Crystal & Symmetry & Functional & K_0 [GPa] \\
\hline
V-Al compound V4Al5 & I4/mmm & DFT-PBEsol & 142 \\